Simulation summary

formula & space group & theory & result \\
\hline
ordered CaSn₂Se₂.₅S₀.₅ & Cmmm & PET-OMat-S (machine-learned potential) & volume 27.2 Å³ per atom \\
Ga₄Al₃P₇ & R3m & DFT-PBEsol & calculated band gap 1.30 eV \\